DFT results

Formula	Functional	Remark	Result
the gas-phase reaction HfI4 + NH3 → HfI3(NH2) + HI	transition-state theory on PBE0-D3(BJ)	not checked against measurements; the saddle lies below the separated products; the barrier from the reactants' complex may be much higher	log10 of the rate per molecule in s⁻¹ under 100 Pa of the co-reactant (200 °C) -3.2; log10 of the rate per molecule in s⁻¹ under 100 Pa of the co-reactant (300 °C) -2.0; log10 of the rate per molecule in s⁻¹ under 100 Pa of the co-reactant (400 °C) -1.2
gas-phase reaction GeF4 + H2S → GeF3(SH) + HF	transition-state theory on ωB97M-V//PBE0-D3(BJ)	not checked against measurements; the barrier from the reactants' complex may be much higher	log10 of the rate per molecule in s⁻¹ under 100 Pa of the co-reactant (200 °C) -6.5; log10 of the rate per molecule in s⁻¹ under 100 Pa of the co-reactant (300 °C) -4.8; log10 of the rate per molecule in s⁻¹ under 100 Pa of the co-reactant (400 °C) -3.6
gas-phase reaction SeF2 + NH3 → SeF(NH2) + HF	transition-state theory on PBE0-D3(BJ)	not checked against measurements; the barrier from the reactants' complex may be much higher	log10 of the rate per molecule in s⁻¹ under 100 Pa of the co-reactant (200 °C) -6.7; log10 of the rate per molecule in s⁻¹ under 100 Pa of the co-reactant (300 °C) -5.1; log10 of the rate per molecule in s⁻¹ under 100 Pa of the co-reactant (400 °C) -4.0
the gas-phase reaction SiF4 + NH3 → SiF3(NH2) + HF	transition-state theory on PBE0-D3(BJ)	not checked against measurements; the barrier from the reactants' complex may be much higher	log10 of the rate per molecule in s⁻¹ under 100 Pa of the co-reactant (200 °C) -7.4; log10 of the rate per molecule in s⁻¹ under 100 Pa of the co-reactant (300 °C) -5.5; log10 of the rate per molecule in s⁻¹ under 100 Pa of the co-reactant (400 °C) -4.2
gas-phase reaction Bi(OEt)3 + H2O → Bi(OH)(OEt)2 + EtOH	transition-state theory on ωB97M-V//PBE0-D3(BJ)	not checked against measurements; the barrier from the reactants' complex may be much higher	log10 of the rate per molecule in s⁻¹ under 100 Pa of the co-reactant (200 °C) -0.3; log10 of the rate per molecule in s⁻¹ under 100 Pa of the co-reactant (300 °C) 0.0; log10 of the rate per molecule in s⁻¹ under 100 Pa of the co-reactant (400 °C) 0.3
the gas-phase reaction Mn(MeCp)(CO)3 + HF → MnF(CO)3 + MeCpH	transition-state theory on ωB97M(2)//PBE0-D3(BJ)	not checked against measurements; the saddle lies below the separated products; far from the other functionals; the barrier from the reactants' complex may be much higher	log10 of the rate per molecule in s⁻¹ under 100 Pa of the co-reactant (200 °C) -20.7; log10 of the rate per molecule in s⁻¹ under 100 Pa of the co-reactant (300 °C) -16.5; log10 of the rate per molecule in s⁻¹ under 100 Pa of the co-reactant (400 °C) -13.6
gas-phase reaction Al(NEt2)3 + H2O → Al(NEt2)2(OH) + HNEt2	transition-state theory on r²SCAN-D4//PBE0-D3(BJ)	not checked against measurements; the saddle lies below the separated products; the reactants first form a complex; the barrier from the reactants' complex may be much higher	log10 of the rate per molecule in s⁻¹ under 100 Pa of the co-reactant (400 °C) 6.6
gas-phase reaction Mg(EtCp)2 + HF → Mg(EtCp)F + EtCpH	transition-state theory on ωB97M-V//PBE0-D3(BJ)	not checked against measurements; the saddle lies below the separated products; the reactants first form a complex; the barrier from the reactants' complex may be much higher	log10 of the rate per molecule in s⁻¹ under 100 Pa of the co-reactant (200 °C) 6.0; log10 of the rate per molecule in s⁻¹ under 100 Pa of the co-reactant (300 °C) 5.5; log10 of the rate per molecule in s⁻¹ under 100 Pa of the co-reactant (400 °C) 5.1
gas-phase reaction AsEt3 + NH3 → AsEt2(NH2) + C2H6	transition-state theory on r²SCAN-D4//PBE0-D3(BJ)	not checked against measurements; the barrier from the reactants' complex may be much higher	log10 of the rate per molecule in s⁻¹ under 100 Pa of the co-reactant (200 °C) -24.5; log10 of the rate per molecule in s⁻¹ under 100 Pa of the co-reactant (300 °C) -19.8; log10 of the rate per molecule in s⁻¹ under 100 Pa of the co-reactant (400 °C) -16.4
gas-phase reaction Ti(NEt2)4 + H2O → Ti(NEt2)3(OH) + HNEt2	transition-state theory on r²SCAN-D4//PBE0-D3(BJ)	not checked against measurements; the barrier from the reactants' complex may be much higher	log10 of the rate per molecule in s⁻¹ under 100 Pa of the co-reactant (200 °C) 1.0; log10 of the rate per molecule in s⁻¹ under 100 Pa of the co-reactant (300 °C) 1.1; log10 of the rate per molecule in s⁻¹ under 100 Pa of the co-reactant (400 °C) 1.1
gas-phase reaction SeH2 + NH3 → SeH(NH2) + H2	transition-state theory on ωB97M-V//PBE0-D3(BJ)	not checked against measurements; the barrier from the reactants' complex may be much higher	log10 of the rate per molecule in s⁻¹ under 100 Pa of the co-reactant (200 °C) -31.1; log10 of the rate per molecule in s⁻¹ under 100 Pa of the co-reactant (300 °C) -25.2; log10 of the rate per molecule in s⁻¹ under 100 Pa of the co-reactant (400 °C) -21.0
gas-phase reaction Zn(OiPr)2 + HF → ZnF(OiPr) + iPrOH	transition-state theory on r²SCAN-D4//PBE0-D3(BJ)	not checked against measurements; the saddle lies below the separated products; the reactants first form a complex; the barrier from the reactants' complex may be much higher; at the collision or kT/h limit	log10 of the rate per molecule in s⁻¹ under 100 Pa of the co-reactant (300 °C) 6.9; log10 of the rate per molecule in s⁻¹ under 100 Pa of the co-reactant (400 °C) 6.9
gas-phase reaction TiEt4 + HF → TiEt3F + C2H6	transition-state theory on PBE0-D3(BJ)//ωB97M-V	not checked against measurements; the reactants first form a complex; the barrier from the reactants' complex may be much higher	log10 of the rate per molecule in s⁻¹ under 100 Pa of the co-reactant (200 °C) 3.1; log10 of the rate per molecule in s⁻¹ under 100 Pa of the co-reactant (300 °C) 2.9; log10 of the rate per molecule in s⁻¹ under 100 Pa of the co-reactant (400 °C) 2.8
gas-phase reaction Y(OMe)3 + H2O → Y(OH)(OMe)2 + MeOH	transition-state theory on ωB97M-V//PBE0-D3(BJ)	not checked against measurements; the saddle lies below the separated products; the reactants first form a complex; the barrier from the reactants' complex may be much higher	log10 of the rate per molecule in s⁻¹ under 100 Pa of the co-reactant (200 °C) 6.8
gas-phase reaction Mo(NEtMe)6 + H2O → Mo(NEtMe)5(OH) + HNEtMe	transition-state theory on ωB97M(2)//PBE0-D3(BJ)	not checked against measurements; the barrier from the reactants' complex may be much higher	log10 of the rate per molecule in s⁻¹ under 100 Pa of the co-reactant (200 °C) -19.9; log10 of the rate per molecule in s⁻¹ under 100 Pa of the co-reactant (300 °C) -16.3; log10 of the rate per molecule in s⁻¹ under 100 Pa of the co-reactant (400 °C) -13.7
gas-phase reaction GeH4 + H2S → GeH3(SH) + H2	transition-state theory on CCSD(T)//PBE0-D3(BJ)	not checked against measurements; the barrier from the reactants' complex may be much higher	log10 of the rate per molecule in s⁻¹ under 100 Pa of the co-reactant (200 °C) -22.0; log10 of the rate per molecule in s⁻¹ under 100 Pa of the co-reactant (300 °C) -17.4; log10 of the rate per molecule in s⁻¹ under 100 Pa of the co-reactant (400 °C) -14.1